Calculated properties

compound, symmetry, case, functional, remark, result
"interstitial F in a stack of amorphous SiO2 sandwiched between Mo(110) electrodes, with an excess of 1.8 O per nm²", -, "separation of 1.7 Å from the electrode's top atomic plane facing interface 1, areal concentration 8.9×10¹³ cm⁻²", LAK, one site in one model; includes a wider rearrangement of the stack; only its sign was checked against measurements, "ΔΦB,n (> 0 when the effective work function increases) 0.03 eV"
wurtzite gallium nitride, "P63mc, No. 186", "interstitial phosphorus diffusion, path: the lowest for long-range travel within one plane, charge +3", r2SCAN, not checked against measurements, "migration barrier 1.04 eV; migration volume ΔVm = ∂Em/∂P 2.2 Å3; ∂Em/∂ε_biax in the (001) plane, tensile strain positive -267 meV/%; smallest signed change in migration barrier per unit tensile strain over all orientations, uniaxial stress along [100] -157 meV/%; maximum strain derivative of the migration barrier over orientations, uniaxial stress along [100] (tensile strain positive) -50 meV/%"
InGaZnO4 in a low-density amorphous state at 5.24 g/cm³, -, "O vacancy (charge +1; the missing O was bonded to 1 In, 1 Ga and 1 Zn; nearest metals Ga at 1.7 Å, In at 2.2 Å, Zn at 3.0 Å, Zn at 3.4 Å and Zn at 3.8 Å)", r2SCAN, not checked against measurements; a learned potential made the glass; this form is never the stable one in HSE06, "rms EPR linewidth ΔB_rms (whole pattern, In, Ga and H hyperfine structure) 86.6 mT; residual In, Ga and H hyperfine-induced ESR width without the dominant nucleus (SD of the full spectrum about its centre) 51.5 mT; spin PR (fraction of the ~170-atom supercell) 0.037"
AlMe2Cl on the (111) face of bare Al, -, "molecular adsorption, coverage 0.91 nm⁻²", r2SCAN+rVV10, -, "shortest interfacial Cl-Al bond, adsorbate Cl to substrate Al 2.43 Å; largest-magnitude change in Al-Cl bond length on adsorption (signed) 0.186 Å; largest-magnitude change in Al-C bond length on adsorption (signed) 0.029 Å"
gas-phase dissociative ionization e⁻ + AcOtBu → CH3C(O)OC(CH3)2 + CH3⁺ + 2 e⁻, -, parent molecule: tert-butyl acetate, ωB97M-V//ωB97X-D3(BJ), -, 0 K thermochemical limit for the reaction 13.48 eV
F_O in amorphous In-Ga-Zn-O (In:Ga:Zn = 5:1:6), -, "Fermi level at the conduction-band minimum, relative to ½F2 and ½O2", r2SCAN, a learned potential made the glass; not checked against measurements; some sites trap no further electrons, "root-mean-square deviation of the formation energy from its site average, charge +1 0.25 eV"
gaseous RuBr⁻, -, anion of: ruthenium monobromide, ωB97M-V//ωB97X-D3(BJ), -, spin degeneracy of the electronic ground state 5
"near-interface dangling-bond defect on a Si atom bonded to three O atoms, in SiO2 on the polar (0001)/(000-1) surfaces of 4H-SiC", -, "4.6 Å into the amorphous SiO2 from interface 1, the Si face, (0001), of 4H-SiC against SiO2, total charge 0, reaction: Si• + H2O → Si-OH + H", r2SCAN, one path at one site in one model; not checked against measurements, "initial-state energy, EIS, with the lone neutral dangling bond and H2O in the gas phase as the energy zero -0.25 eV; final-state energy on the reaction path, measured from the unreacted neutral dangling bond and isolated H2O -0.73 eV"
the reaction Rh(acac)2* → Rh(CH3C(O)CC(CH3)O)(acac)* + H* on Al/Rh-terminated RhAl(110), -, acac: acetylacetonate, rev-vdW-DF2, "the barrier may be far too high, as the path may not begin at the reactant's lowest pose", "length of the breaking C-H bond in the transition state 1.50 Å; absolute value of the transition-state imaginary frequency, frozen slab 888 cm-1; net atomic Bader charges summed over the adsorbate in the transition state -1.64 e; ΔE_ZPE‡ for the forward reaction -0.12 eV"
CoSi2 (cobalt disilicide), "Fm-3m, No. 225", interstitial molybdenum diffusion, optB86b-vdW on r2SCAN geometries, not checked against measurements, migration energy for three-dimensional diffusion 2.78 eV; E_sol of Mo at the highest saddle point (μ_Mo = E_bulk) 3.11 eV
the reactant complex of the gas-phase insertion HfCl4 + SiCl2 → Hf(SiCl3)Cl3, -, singlet, PW6B95-D3(BJ)//ωB97X-D3(BJ), not checked against measurements, enthalpy at 298 K with respect to the infinitely separated reactants -76.8 kJ mol⁻¹
MoP (molybdenum phosphide), "P-6m2, No. 187", "freestanding 0.84 nm thick membrane with (10-10) surface orientation, made, [1-210] transport at 300 K, asymmetrically terminated film of 6 atomic planes, P-terminated top side decorated with ordered Cl adatoms at an areal density of 9.7 nm⁻²", RPBE on rescaled r2SCAN geometries, not checked against measurements; the adsorbed atoms are so close that they probably repel and overlap, width-normalized ballistic conductance at ΔEF = -0.2 eV 6.37 G₀/nm; width-normalized ballistic conductance at ΔEF = -0.1 eV 6.63 G₀/nm; width-normalized ballistic conductance at ΔEF = +0.1 eV 7.86 G₀/nm; width-normalized ballistic conductance at ΔEF = +0.2 eV 6.87 G₀/nm
the (-211) twin boundary in monoclinic ZrO2, -, -, PBEsol, not checked against measurements; a lower structure may exist, ideal work of separation 1.36 J/m^2
"rearranged form of bare monoclinic HfO2(001), after replacing 5.7 O per nm² by 2 Br each", -, "reaction O(surface) + Br2(g) → 2 Br(surface) + 1/2 O2(g), 1.05 nm² cell", rev-vdW-DF2//r2SCAN+rVV10, "not checked against measurements; a rebuilt layer, which a real surface needn't reach", mean ΔE_rxn from zero up to this coverage 0.48 eV
clean Ru(0001) compared with amorphous SiO2 with an OH density of 4.1 nm⁻², -, "initial uptake of (benzene)(1,3-cyclohexadiene)ruthenium after the inhibitor bis(dimethylamino)dimethylsilane (100 Pa; a layer with a one-molecule gap in each cell wherever it stays), P_prec = 10 Pa", transition-state theory on rev-vdW-DF2//r2SCAN+rVV10 (no better than guessing on published processes), "this method missed its lab check on sticking probabilities; first steps on ideal surfaces, not a film's selectivity; one patch of a glass that a learned potential made; the slab has a lower form; this approach missed its lab check on selectivity; uptake on Ru(0001) may be too high; uptake on SiO2 is rough", log10 uptake rate on Ru(0001) minus log10 uptake rate on SiO2 at 150 °C 20.6
clean molybdenum (110) surface, -, "reaction Mo(NtBu)2(NMe2)2 → Mo(NtBu)2(NMe2)* + NMe2* (Mo(NtBu)2(NMe2)2 = bis(tert-butylimido)bis(dimethylamido)molybdenum) at a full inhibitor layer of bis(dimethylamino)dimethylsilane (bound by SiMe2(NMe2)2 → SiC6H17N2* + ½ H2; 2.0 per nm²), 1.54 nm² supercell, gas pressure 10 Pa", transition-state theory on rev-vdW-DF2//r2SCAN+rVV10, "not checked against measurements; a higher saddle may lie on the way; a product has no bond to the surface, and might desorb; an unconfirmed saddle; the inhibitors move aside, over an unknown barrier; with estimated vibrations", "log₁₀ of the net reaction rate per surface site (s⁻¹) at 150 °C, side reactions ignored -41.0; log₁₀ of the net reaction rate per surface site (s⁻¹) at 250 °C, side reactions ignored -34.6; log₁₀ of the net reaction rate per surface site (s⁻¹) at 350 °C, side reactions ignored -30.2"